compound; case; theory; remark; displacement of the Sc atom away from the surface [Å]; residual coordination number of the Sc atom to the surface
clean Sc₂O₃(111) slab with the bixbyite structure; top Sc atom (originally bonded to 5 O) carrying 1 acac (the surface has 1 H on its O atoms), 1.67 nm² supercell; r2SCAN+rVV10; a state may be metastable; -0.06; 4